DFT (PBEsol) predicts that a SnS-type SnGeSSe monolayer with Ge and Se on top and Sn and S on the bottom (geometry optimization started from a polar phase) (remark: not checked against measurements) has a Z_eff per metal atom over its polar displacement of 5.3 e.